First-principles data

PBE0-D3(BJ)//ωB97X-D3(BJ) gives the reactant complex of the gas-phase reaction HfCp2Cl2 + C6H5OH → Hf(OC6H5)CpCl2 + CpH (singlet; second reactant: a molecular model of a phenolic hydroxyl; surface modeled: an oxidised carbon mask, or a resist) (remark: not checked against measurements) an enthalpy relative to the separated reactants at 298 K of -35.5 kJ/mol.
ωB97M-V//ωB97X-D3(BJ) predicts that the pre-reactive complex in the gas-phase reaction of MoOCl4 with SiH3OH to give MoO(OSiH3)Cl3 and HCl (singlet; second reactant: a molecular model of a lone silanol, in its smallest model; surface modeled: silica) (remark: not checked against measurements) has an enthalpy relative to the separated reactants at 298 K of -57.7 kJ/mol.
PW6B95-D3(BJ)//ωB97X-D3(BJ) gives the product complex for the gas-phase ligand-exchange reaction PtF6 + AlH3 → PtHF5 + AlH2F (triplet) (remark: not checked against measurements; strong spin-orbit coupling is left out) an enthalpy relative to the separated reactants at 298 K of -682.0 kJ/mol.
ωB97M-V//ωB97X-D3(BJ) predicts that the reactant complex of the gas-phase oxidative addition RhCl(CO) + SiH2Cl2 → RhH(SiHCl2)Cl(CO) (triplet) (remark: not checked against measurements) has an enthalpy relative to the separated reactants at 298 K of -43.7 kJ/mol.
PW6B95-D3(BJ)//ωB97X-D3(BJ) predicts that an intermediate of the gas-phase protolysis Ru(EtCp)(dmpd) + HI → Ru(EtCp)I + Hdmpd (singlet, whose only reacting bonds are the old Ru-C and the new H-C; Hdmpd: 2,4-dimethyl-1,3-pentadiene, dmpd: 2,4-dimethylpentadienyl) (remark: not checked against measurements) has an enthalpy relative to the separated reactants at 298 K of -10.5 kJ/mol.
ωB97M-V//ωB97X-D3(BJ) gives the reactant complex of the gas-phase reaction MoH2Cp2 + Si(OH)(NH2)3 → MoH(OSi(NH2)3)Cp2 + H2 (singlet; second reactant: a molecular model of a silanol on nitride; surface modeled: silicon nitride) (remark: not checked against measurements) an enthalpy relative to the separated reactants at 298 K of -36.9 kJ/mol.
PW6B95-D3(BJ)//ωB97X-D3(BJ) gives the pre-reactive complex in the gas-phase reaction of SiCl3(CH2CH2CH3) with Si(NH2)(OSiH3)3 to give SiCl2(NH2)(CH2CH2CH3) and SiCl(OSiH3)3 (singlet; second reactant: a molecular model of an amino group on oxide; surface modeled: silicon oxynitride) (remark: not checked against measurements) an enthalpy relative to the separated reactants at 298 K of -30.9 kJ/mol.
PW6B95-D3(BJ)//ωB97X-D3(BJ) predicts that the initial complex formed by MoCl4 and SiHCl3 en route to Mo(SiCl3)Cl3 and HCl via gas-phase silylation (triplet) (remark: not checked against measurements) has an enthalpy relative to the separated reactants at 298 K of -13.9 kJ/mol.
ωB97M-V//ωB97X-D3(BJ) gives the reactant complex of the gas-phase protolysis MoOF4 + HN(CH3)2 → MoO(N(CH3)2)F3 + HF (singlet) (remark: not checked against measurements) an enthalpy relative to the separated reactants at 298 K of -109.3 kJ/mol.
r²SCAN-D4//ωB97X-D3(BJ) predicts that the initial complex formed by RuCl2(CO)3 and SiH4 en route to Ru(SiH3)Cl(CO)3 and HCl via gas-phase silylation (singlet) (remark: not checked against measurements) has an enthalpy relative to the separated reactants at 298 K of -47.6 kJ/mol.
PW6B95-D3(BJ)//ωB97X-D3(BJ) predicts that an intermediate of the gas-phase reaction Hf(CH3O)3Cp + Si(NH2)4 → Hf(CH3O)2(NH2)Cp + Si(NH2)3(OCH3) (singlet, with both the old and the new bonds; second reactant: a molecular model of an amino group; surface modeled: silicon nitride) (remark: not checked against measurements) has an enthalpy relative to the separated reactants at 298 K of -65.2 kJ/mol.
ωB97M-V//ωB97X-D3(BJ) gives the product complex for the gas-phase ligand-exchange reaction RuOF4 + AlH3 → RuH(O)F3 + AlH2F (singlet) (remark: not checked against measurements) an enthalpy relative to the separated reactants at 298 K of -343.4 kJ/mol.
PW6B95-D3(BJ)//ωB97X-D3(BJ) gives the reactant complex of the gas-phase reaction Ru(C2H5)Cp(CO)2 + SiCl(OSiH3)3 → RuCpCl(CO)2 + Si(OSiH3)3(CH2CH3) (singlet; second reactant: a molecular model of a chloride; surface modeled: silica) (remark: not checked against measurements) an enthalpy relative to the separated reactants at 298 K of -26.7 kJ/mol.
ωB97M-V//ωB97X-D3(BJ) predicts that an intermediate complex in the ligand exchange SiF4 + AlH(CH3)2 → SiHF3 + Al(CH3)2F in the gas phase (singlet, with both the old and the new bonds) (remark: not checked against measurements) has an enthalpy relative to the separated reactants at 298 K of -22.4 kJ/mol.
PBE0-D3(BJ)//ωB97X-D3(BJ) predicts that the initial complex formed by AlF3 and Si2H6 en route to Al(SiH3)F2 and SiH3F via gas-phase silylation (singlet) (remark: not checked against measurements) has an enthalpy relative to the separated reactants at 298 K of -40.6 kJ/mol.
PW6B95-D3(BJ)//ωB97X-D3(BJ) predicts that the product complex of the gas-phase reaction Ru(C2H5)Cp(CO)2 + SiH(OSiH3)3 → RuHCp(CO)2 + Si(OSiH3)3(CH2CH3) (singlet; second reactant: a molecular model of a hydride; surface modeled: silica) (remark: not checked against measurements) has an enthalpy relative to the separated reactants at 298 K of -104.1 kJ/mol.